Within rev-vdW-DF2, F adlayer on the Mo(111) surface (simulation cell of 1.2 nm² in the surface plane) (remark: the surface itself rearranges; at best metastable in rev-vdW-DF2; may be far too high, as forms that rebuild the surface were set aside) is found to have a mean formation energy per adsorbate (21.6 per nm², against F2(g)) of -3.32 eV.
an adlayer of iPr-amd on Ni(111) (1.32 nm² cell, iPr-amd: N,N'-diisopropylacetamidinate) was studied in RPBE//rev-vdW-DF2 (remark: not checked against measurements; the surface itself rearranges; at best metastable in rev-vdW-DF2; a forced packing, past saturation), where its mean formation energy per adsorbate (3.0 per nm², against CH4(g), NH3(g) and H2(g)) equals 11.96 eV.
Within rev-vdW-DF2, MnP-type RhSi(011) (axes b < a < c), Si-terminated, with an atomic F adlayer (simulation cell of 1.58 nm² in the surface plane) (remark: not checked against measurements; the surface itself rearranges; may be far too high, as forms that rebuild the surface were set aside) is found to have a mean formation energy per adsorbate (12.6 per nm², against F2(g)) of -3.59 eV, a mean formation energy per adsorbate (17.7 per nm², against F2(g)) of -3.35 eV and a mean formation energy per adsorbate (18.9 per nm², against F2(g)) of -3.29 eV.
Within RPBE//rev-vdW-DF2, a cyclopentadienyl overlayer on CoSi2(111) (Si-terminated) (simulation cell of 1.12 nm² in the surface plane) (remark: not checked against measurements; the surface itself rearranges; the thin slab's top layer has slid) is found to have a mean formation energy per adsorbate (3.6 per nm², against CH4(g) and H2(g)) of 7.28 eV and a mean formation energy per adsorbate (5.4 per nm², against CH4(g) and H2(g)) of 7.75 eV.
an adlayer of atomic O on Si-terminated NiSi2(111) (1.15 nm² cell) was studied in r2SCAN+rVV10//rev-vdW-DF2 (remark: not checked against measurements; the surface itself rearranges; at best metastable in rev-vdW-DF2; lies above a mixture of thinner and denser layers in rev-vdW-DF2; may be far too high, as forms that rebuild the surface were set aside), where its mean formation energy per adsorbate (12.2 per nm², against O2(g)) equals -2.80 eV.
Within RPBE//rev-vdW-DF2, an adlayer of NiCp on Ni/Si-terminated NiSi(010) (axes b < a < c) (simulation cell of 1.16 nm² in the surface plane) (remark: not checked against measurements) is found to have a mean formation energy per adsorbate (0.9 per nm², against Ni(s), CH4(g) and H2(g)) of 5.57 eV, a mean formation energy per adsorbate (1.7 per nm², against Ni(s), CH4(g) and H2(g)) of 5.66 eV and a mean formation energy per adsorbate (2.6 per nm², against Ni(s), CH4(g) and H2(g)) of 5.76 eV.
SiH3 on Ti5Si3(0001) with mixed Si/Ti termination (simulation cell of 1.44 nm² in the surface plane) was studied in r2SCAN+rVV10//rev-vdW-DF2 (remark: not checked against measurements; run without spin, with rev-vdW-DF2's change with spin added), where its mean formation energy per adsorbate (4.2 per nm², against SiH4(g) and H2(g)) equals -1.42 eV and its mean formation energy per adsorbate (5.6 per nm², against SiH4(g) and H2(g)) equals -1.17 eV.
an adlayer of atomic C on Si-terminated C49-TiSi2(021) (axes a < c < b) (1.36 nm² cell) was studied in rev-vdW-DF2 (remark: not checked against measurements; lies above a mixture of thinner and denser layers in rev-vdW-DF2), where its mean formation energy per adsorbate (4.4 per nm², against CH4(g) and H2(g)) equals 1.50 eV.
EtCp/Ru(0001) (simulation cell of 1.02 nm² in the surface plane) was studied in RPBE//rev-vdW-DF2 (remark: not checked against measurements), where its mean formation energy per adsorbate (1.0 per nm², against CH4(g) and H2(g)) equals 7.29 eV, its mean formation energy per adsorbate (2.0 per nm², against CH4(g) and H2(g)) equals 7.37 eV, its mean formation energy per adsorbate (2.9 per nm², against CH4(g) and H2(g)) equals 7.84 eV and its mean formation energy per adsorbate (3.9 per nm², against CH4(g) and H2(g)) equals 8.51 eV.
Within r2SCAN+rVV10//rev-vdW-DF2, Pt-adsorbed PtSi(011) (Si termination, axis order b < a < c) (simulation cell of 1.58 nm² in the surface plane) (remark: not checked against measurements; the surface itself rearranges; may be far too high, as forms that rebuild the surface were set aside) is found to have a mean formation energy per adsorbate (17.7 per nm², against Pt(s)) of -0.01 eV.
C2H5 adsorbed on Pt(111) (simulation cell of 1.29 nm² in the surface plane) was studied in r2SCAN+rVV10//rev-vdW-DF2 (remark: a forced packing, past saturation), where its mean formation energy per adsorbate (10.1 per nm², against CH4(g) and H2(g)) equals 2.10 eV.
pentane-2,4-dionate on the Ir(211) surface (1.82 nm² cell, acac: acetylacetonate) was studied in RPBE//rev-vdW-DF2 (remark: not checked against measurements; lies above a mixture of thinner and denser layers in rev-vdW-DF2), where its mean formation energy per adsorbate (3.3 per nm², against CH4(g), H2O(g) and H2(g)) equals 6.67 eV.
adsorbed layer of Mo atoms on Si-terminated tetragonal MoSi2(112) (simulation cell of 1.24 nm² in the surface plane) was studied in RPBE//rev-vdW-DF2 (remark: not checked against measurements; the surface itself rearranges; lies above a mixture of thinner and denser layers in rev-vdW-DF2; may be far too high, as forms that rebuild the surface were set aside), where its mean formation energy per adsorbate (14.5 per nm², against Mo(s)) equals 0.56 eV.
Within RPBE//rev-vdW-DF2, SiCl adsorbed on Ni-terminated δ-Ni2Si(100) (axes b < a < c) (simulation cell of 1.05 nm² in the surface plane) (remark: not checked against measurements; lies above a mixture of thinner and denser layers in rev-vdW-DF2) is found to have a mean formation energy per adsorbate (2.9 per nm², against SiH4(g), HCl(g) and H2(g)) of -1.40 eV and a mean formation energy per adsorbate (3.8 per nm², against SiH4(g), HCl(g) and H2(g)) of -1.34 eV.
CH3O adsorbed on Cu(111) (simulation cell of 0.9 nm² in the surface plane) was studied in RPBE//rev-vdW-DF2, where its mean formation energy per adsorbate (8.9 per nm², against CH4(g), H2O(g) and H2(g)) equals 2.10 eV and its mean formation energy per adsorbate (10.0 per nm², against CH4(g), H2O(g) and H2(g)) equals 2.30 eV.
adsorbed layer of W atoms on Si-terminated tetragonal WSi2(112) (simulation cell of 1.24 nm² in the surface plane) was studied in r2SCAN+rVV10//rev-vdW-DF2 (remark: not checked against measurements; lies above a mixture of thinner and denser layers in rev-vdW-DF2), where its mean formation energy per adsorbate (4.8 per nm², against W(s)) equals 1.26 eV.